{"compound": "amorphous Ga-Zn oxide (Ga:Zn = 1:2)", "system": "O atom (bonded to 5 Zn; to 4 Zn without the defect; 2.90 Å from the defect) at interstitial H (charge -1; as H on metal; nearest metals Zn at 1.6 Å, Zn at 2.0 Å, Zn at 2.4 Å, Ga at 2.5 Å and Ga at 2.9 Å)", "method": "r²SCAN", "remark": "not checked against measurements; a learned potential made the glass; usually not the lowest form at this charge; includes a lasting rearrangement of the glass; without the cell's charged background, about 0.2 eV higher per unit of positive charge; with the core hole its sign may differ", "initial-state O 1s binding-energy shift (relative to its element's mean in the defect-free film) [eV]": -0.44, "initial-state O 1s binding-energy shift (relative to the same atom without the defect) [eV]": 0.02}
{"compound": "non-crystalline In-Ga oxide of metal composition In:Ga = 2:1", "system": "O atom (bonded to 2 In and 1 Ga; 3.59 Å from the defect) at an O vacancy (charge 0; the missing O was bonded to 4 In; nearest metals In at 1.8 Å, In at 2.1 Å, In at 2.3 Å, In at 2.7 Å and Ga at 3.7 Å)", "method": "r²SCAN", "remark": "not checked against measurements; a learned potential made the glass; with the core hole its sign may differ", "initial-state O 1s binding-energy shift (relative to its element's mean in the defect-free film) [eV]": -0.04, "initial-state O 1s binding-energy shift (relative to the same atom without the defect) [eV]": 0.12}
{"compound": "amorphous In-Zn oxide (In:Zn = 1:5)", "system": "O atom (bonded to 1 In and 3 Zn; 3.87 Å from the defect) at interstitial H (charge +1; as a hydroxyl; nearest metals In at 2.5 Å, Zn at 2.5 Å, Zn at 2.6 Å, Zn at 2.8 Å and Zn at 2.8 Å)", "method": "r²SCAN", "remark": "not checked against measurements; a learned potential made the glass; includes a lasting rearrangement of the glass; without the cell's charged background, about 0.2 eV higher per unit of positive charge; with the core hole its sign may differ", "initial-state O 1s binding-energy shift (relative to its element's mean in the defect-free film) [eV]": 0.09, "initial-state O 1s binding-energy shift (relative to the same atom without the defect) [eV]": 0.07}
{"compound": "amorphous In-Ga-Zn oxide (In:Ga:Zn = 3:1:1)", "system": "O atom (neighbours Ga at 2.09 Å (which has 5 O), In at 2.18 Å (5 O), In at 2.18 Å (6 O), Zn at 2.29 Å (4 O), In at 2.29 Å (6 O)), defect-free, quenched sample 7", "method": "r²SCAN", "remark": "not checked against measurements; a learned potential made the glass", "initial-state O 1s binding-energy shift (relative to its element's mean in the defect-free film) [eV]": 0.09}